## P63/mmc Hf2S(10-12) on I-42d CuAlSe2(110)
r²SCAN+rVV10 results
remark: this method failed a lab check: work of separation
W_sep: 2.31 J/m^2

## GaN with a Sc0.9Hf0.1O1.55 overlayer
dielectric-dependent PBE0 results
remark: a learned potential made the glass
calculated insulator band gap: 5.848 eV

## YAu on ZnO(000-1)
r2SCAN results
interfacial energy γ: -3.98 J/m^2

## NiAl on β-Ga2O3(100)
r2SCAN results
interfacial energy γ: -1.93 J/m^2

## Ta5Ge3(110) on Ti(0001)
r²SCAN+rVV10 results
W_sep: 4.76 J/m^2
shortest distance across the interface: 2.65 Å
contact potential across the interface: -0.58 eV

## Ca2V2O7(001) on CuInS2(110)
r²SCAN+rVV10 with HSE06 band edges results
valence band offset (Ca2V2O7 relative to CuInS2): -3.17 eV
conduction band offset (Ca2V2O7 relative to CuInS2): 0.15 eV

## AuSn4(010) on TmMg(111)
r²SCAN+rVV10 results
W_sep: 2.69 J/m^2
shortest distance across the interface: 2.66 Å
contact potential across the interface: 1.30 eV

## 4H-SiC with an Al0.6Ti0.4O1.7 overlayer
r2SCAN results
remark: a learned potential made the glass
insulator density: 3.096 g/cm³
electronic contribution to the insulator's dielectric constant: 3.406

## K2PtCl4(111) on ScAlN2(010) [wurtzite (10-10)]
r²SCAN+rVV10 with HSE06 band edges results
valence band offset (K2PtCl4 relative to ScAlN2): -1.30 eV
conduction band offset (K2PtCl4 relative to ScAlN2): -2.44 eV

## Ni(001)/LaScO3(100) interface
r²SCAN+rVV10 results
remark: this method failed a lab check: a work of adhesion's change between two substrates
W_sep: 1.78 J/m^2
metal–substrate work of adhesion W_a (not exceeding 2σ_metal): 1.78 J/m^2
θ_c: 113 °

## largely disordered NbNi/Al2O3, with 4.5 O/nm² at the interface
r2SCAN results
remark: a learned potential made the glass
vacuum work function of the separated metal slab: 4.255 eV

## Nb5Se4(100) on PbSe(110)
r²SCAN+rVV10 results
remark: this method failed a lab check: work of separation
W_sep: 0.51 J/m^2